amorphous HfO2 with 6.7 OH per nm², then modified (added HCl: 6.7 per nm²), recoil ejection of H3O from the surface, kick along the outward normal to the group H3O as a whole, which has no covalent bonds to the surface and whose O lies 0.41 Å below the highest atom, 1.19 nm² cell at 0 K, one trajectory after a recoil of 3.361 eV, the departing fragment being the kicked atoms with any ligands that hung on them, less any that have broken away | r2SCAN molecular dynamics (remark: may be off, as the trajectory didn't conserve energy well; a learned potential made the glass) | rise of the departing fragment (at 8.8 fs): 0.51 Å | rise of the departing fragment (at 18.9 fs): 1.04 Å | rise of the departing fragment (at 29.31 fs): 1.52 Å | rise of the departing fragment (at 43.31 fs): 2.03 Å | rise of the departing fragment (at 66.65 fs): 2.51 Å | rise of the departing fragment (at 86.06 fs): 3.04 Å